Simulation summary

| formula | space group | method | rms Fermi velocity [10⁵ m/s] |
|---|---|---|---|
| orthorhombic PtSi | Pnma, No. 62 | r²SCAN | 7.84 |
| Ta4NiGe | P4/mcc, No. 124 | r²SCAN | 2.48 |